Compound & Space group & Method & Heat of formation [eV/atom] \\
\hline
Au4Li4Ge & I4/mmm & r2SCAN+SOC & -0.4 \\